| compound | symmetry | case | method | remark | result |
|---|---|---|---|---|---|
| Mg-doped polar orthorhombic ZrO₂ (Pca2₁) with Mg on 3.12% of cation sites and charge-compensating vacancies on 1.56% of O sites | - | clamped to the polar phase's (001) plane at -1% biaxial strain, in its own lowest orientation, one quasi-random Zr31MgO63 cell | r2SCAN+rVV10 | - | V per cation 33.43 Å3; in-plane film stress, averaged over the two in-plane directions (tensile > 0) -4.6 GPa |
| non-crystalline HfO₂ with 6.7 surface OH groups per square nanometer | - | reaction O-H* + Hf(OtBu)4 → O-Hf(OtBu)3* + tBuOH (Hf(OtBu)4 = tetrakis(tert-butoxo)hafnium) at a full inhibitor layer of trimethoxy(propyl)silane (bound by Si(nPr)(OMe)3 + H* → SiC5H13O2* + CH4O; 2.5 per nm²), less one molecule per cell,, 1.19 nm² cell | r2SCAN+rVV10 | not checked against measurements; one patch of a glass that a learned potential made | reaction energy before product desorption, relative to the separated reactants -0.51 eV; ΔE_rxn (separated reactants → separated products) 0.11 eV |
| O-transfer channel of the gas-phase MoO₂Cl₂ + CO reaction leading to MoOCl₂ + CO₂ | - | - | ωB97X-D3(BJ) | - | ΔS of reaction at 1 bar and 298 K 15.5 J/(mol K); ZPE contribution to the enthalpy of reaction 6.1 kJ/mol |
| Σ9 (221) twin boundary in B20 CoSi | - | - | r2SCAN | r2SCAN probably overstates its magnetism | nearest-neighbor Co-Co distance 2.53 Å; closest Co-Si distance 2.12 Å; nearest-neighbor Si-Si distance 2.57 Å |
| low-density amorphous SiO₂ | - | one CH4 molecule, at one cell's bottleneck, in a ring of 9 Si and 9 O atoms, centred 2.6 Å from the nearest atom of the undisturbed glass, closest contact H to O 2.38 Å | transition-state theory on r2SCAN+rVV10 | not checked against measurements; the glass is a bond-switching model; uncertain by an order of magnitude or more; a real film may be far more permeable | decadic logarithm of the gas permeability coefficient in mol·m⁻¹·s⁻¹·Pa⁻¹ for that cell at infinite dilution and 25 °C -18.7; decadic logarithm of the gas permeability coefficient in mol·m⁻¹·s⁻¹·Pa⁻¹ for that cell at infinite dilution and 200 °C -17.0; decadic logarithm of the gas permeability coefficient in mol·m⁻¹·s⁻¹·Pa⁻¹ for that cell at infinite dilution and 400 °C -16.0; decadic logarithm of the gas permeability coefficient in mol·m⁻¹·s⁻¹·Pa⁻¹ for that cell at infinite dilution and 900 °C -14.9 |
| GeO₂ etching in water (cluster Ge(OH)₃-OGe(OH)₃, Ge-O bond broken by 2 HF) | - | 3 further explicit waters, etchant at 1 mol/L, its parts already together, associative path | ωB97M-V/SMD//B3LYP-D4 | this method missed its lab check; in ωB97M-V/SMD it lies below a neighboring minimum, so is no barrier from that side | G_rel of the 2nd TS (H transfer, 25 °C, reference: reactants at infinite separation) 15.6 kJ/mol |
| B_Si + H near the SiO₂/Si(001) interface | - | 3.7 Å into the Si from interface 1 | r2SCAN | one site in one model; the passivant doesn't stay bonded at the defect; its depth differs with its charge; not checked against measurements | binding energy E_b referenced to an isolated H atom, positive for a bound state, with the defect charge unchanged at -1 1.24 eV |
| adlayer of Me-amd on Ni/Si-terminated NiSi(010) (axes b < a < c) | - | 1.16 nm² cell, Me-amd: N,N'-dimethylacetamidinate | optB88-vdW//rev-vdW-DF2 | not checked against measurements; at best metastable in rev-vdW-DF2; a forced packing, past saturation | average formation energy per adsorbate at a coverage of 4.3 nm⁻², relative to gas-phase CH₄, NH₃ and H₂ 3.51 eV |
| gaseous SnMe3(NHMe) | - | name: trimethyl(methylamido)tin | PBE0-D3(BJ)//ωB97X-D3(BJ) | not checked against measurements | ionization energy without geometry relaxation 7.92 eV; adiabatic ionization energy 7.28 eV |
| Ta | Im-3m | free-standing 1.17 nm thick (110) film, 5 atomic layers, with 6.5 O atoms/nm² adsorbed in an ordered layer on the top face | RPBE on rescaled r2SCAN geometries | this method missed its lab check on elements' work functions | average work function of the top and bottom surfaces 4.58 eV |
| TaNi₂Te₂ | No. 62 | r2SCAN structure, axes b < a < c | r2SCAN+SOC | without dispersion, so weakly bound layers or chains may lie too far apart | areal ballistic conductance for transport normal to the (111) plane 0.395 ×10¹⁵ S/m² |
| amorphous Ga-Zn mixed oxide with a molar Ga-to-Zn ratio of 1:2 | - | O atom (bonded to 3 Ga; 3.79 Å from the defect) at interstitial H (charge +1; as a hydroxyl; nearest metals Zn at 2.5 Å, Zn at 2.5 Å, Zn at 2.7 Å, Zn at 2.9 Å and Zn at 3.2 Å) | HSE06 on r2SCAN geometries | such values missed their lab check; a learned potential made the glass; includes a lasting rearrangement of the glass | ¹⁷O quadrupolar coupling constant C_Q 4.96 MHz |
| the reaction Ru(C2H5)(CO)* → Ru(C2H5)* + CO* on Ru(10-11) | - | - | optB88-vdW//rev-vdW-DF2 | the same calculation in rev-vdW-DF2 missed its lab check; the top lies below the separated reactants or products | energy barrier for the surface reaction from the adsorbed initial state -0.03 eV |
| Mo (molybdenum) | No. 229 | freestanding nanowire (growth direction [100], diameter 0.44 nm), 3 atoms per repeat | PBEsol on rescaled r2SCAN geometries | partly reconstructed from the ideal cut | maximum atomic magnetic moment 0.07 Bohr magnetons; minimum local magnetic moment (negative if antiparallel to the largest) -0.01 Bohr magnetons; sum of local magnetic moments per 3-atom cell 0.13 Bohr magnetons |
| interstitial H in amorphous In-Ga-Zn oxide (In:Ga:Zn = 2:2:1) | - | charge +1, as a hydroxyl whose O is bonded to Ga at 1.92 Å, Zn at 2.00 Å, with the next O 1.74 Å from H | r2SCAN | a learned potential made the glass; this method's wavenumbers just missed their lab check | harmonic O-H stretching frequency 3164 1/cm; R_O-H 0.995 Å; Bader charge of the hydrogen atom 0.63 e |
| trigonal yttrium oxide fluoride | - | Mg-for-Y substitution | DD-RSH-CAM | the carriers may be the host's own; a charge may not be stable; a further charge may be stable; this method missed its lab check | highest stable charge state 2 e |
| a-InGaZnO₄ obtained at a quenching rate of 270 K ps⁻¹ | - | O atom (bonded to 2 Ga and 1 Zn; 3.73 Å from the defect) at interstitial H (charge -1; as H on metal; nearest metals Ga at 1.8 Å, Zn at 1.8 Å, Zn at 2.0 Å, Ga at 2.7 Å and In at 3.5 Å) | HSE06 on r2SCAN geometries | such values missed their lab check; a learned potential made the glass; usually not the lowest form at this charge | ¹⁷O quadrupolar coupling constant C_Q 5.42 MHz |
| ordered Sc₀.₁₂₅Al₀.₈₇₅N | No. 8 | Ba-for-Sc substitution, an ordered alloy | DD-RSH-CAM | this charge state isn't settled | r_min(Ba–N), charge state q = +3 2.33 Å; displacement of Ba from the lattice site in charge state +3 0.04 Å |
| zircon-type hafnium(IV) silicate | - | vacancy–N complex (Va_O–N_O), charge +2, spin 1/2, about Cs symmetry, nucleus: Si with 3 O at 1.63 Å and 1 N at 1.77 Å, 1.77 Å from the atom with the most spin | HSE06 | - | Voronoi atomic spin population ρ 0.013 electrons; atomic s spin population ρ_s (PAW sphere) -0.004 electrons; integrated p spin density inside the atomic PAW sphere -0.004 electrons; d-orbital spin population in the atom's PAW sphere 0.007 electrons |
| Al₃Sc (scandium trialuminide) | No. 221 | L12 structure, in shear on (111) along [1-10], other stresses relaxed | RPBE | not checked against measurements | engineering shear strain γ_m corresponding to the stress maximum 20 % |
| substitutional B on Si sites at the CoSi(001)/TiN(111) interface (B20 CoSi, Ti-terminated TiN) | - | substituting for Si 1.0 Å from the interface plane, one solute atom per 1.15 nm², matched at 6:15 surface cells, rotated by 0°, TiN strained by 1.5% and -2.4% | r2SCAN | not checked against measurements; an idealized interface, with no sites tried inside the TiN; the host has moments that may be an artifact; the interface was relaxed in a higher electronic state | solute segregation energy, referenced to a substitutional site in bulk CoSi (negative values favour segregation) -0.41 eV |
| isolated AlN(100) slab of 4 cation planes built from the B1 (Fm-3m) phase | - | bare | r2SCAN on r2SCAN+rVV10 geometries | not checked against measurements | γ_surf (mean of both faces) 1.54 J m-2; energy relative to bulk wurtzite (P63mc) 721.5 meV per cation; energy of the crystal that it was cut from relative to the bulk wurtzite (P63mc) phase 331.0 meV per cation; abs(E_vac(top face) − E_vac(bottom face)) 0.00 eV |
| PtSn₄ | No. 68 | r2SCAN structure, axes c < a < b | r2SCAN+SOC + Boltzmann transport with a constant mean free path | the same calculation in r2SCAN missed its lab check; a component's sign depends on the scattering that is assumed | ordinary R_H (B ∥ a, B → 0, 295 K) -5.27 ×10⁻¹⁰ m³/C; 295 K ordinary Hall coeff. (low field, B along b, − for electrons, + for holes) 9.23 ×10⁻¹⁰ m³/C; low-field ordinary Hall coeff. (295 K, B ∥ c, n-type negative) 6.62 ×10⁻¹⁰ m³/C; orientationally averaged weak-field ordinary Hall coefficient at 295 K 3.53 ×10⁻¹⁰ m³/C |
| the gas-phase dissociative electron attachment e⁻ + nOctSH → CH3CH2CH2CH2CH2CH2CH2CH2S + H⁻ | - | parent molecule: 1-octanethiol | PBE0-D3(BJ)//ωB97X-D3(BJ) | not checked against measurements | thermochemical threshold at 0 K 2.96 eV |